Computed values

According to DFT-r2SCAN, Ag5ZnSb (P4/mmm) has a resistivity times mean free path along worst axis of 11.0 ×10⁻¹⁶ Ω m².

At the DFT-r2SCAN level, BaLa2Ag3 (P4/mmm) shows a resistivity times mean free path along worst axis of 22.3 ×10⁻¹⁶ Ω m².